Simulation summary

In the lab, Yb2O2S (La2O3 type, P-3m1) at ambient pressure shows a = 3.723, c = 6.503 Å. In the lab, Yb2O2S (P-3m1) at ambient pressure shows a density of 8.69 g/cm³ (X-ray). When Yb2O2S (#164) (at 3 gigapascals) is calculated with HSE06, the lattice constant a is 3.668 Å, the lattice constant c is 6.414 Å, the density is 9.114 g/cm³, the mean distance to the nearest neighbour is 2.310 Å, the shortest distance from S to its first shell of neighbours is 2.791 Å and the longest distance from S to its first shell of neighbours is 2.791 Å.
When Ni7PtAl4 (Pm) is calculated with r2SCAN, the lattice constant a is 5.028 Å, the lattice constant b is 3.771 Å, the lattice constant c is 7.406 Å, the density is 8.443 g/cm³, the mean distance to the nearest neighbour is 2.410 Å and the β of the conventional cell is 90.62 °.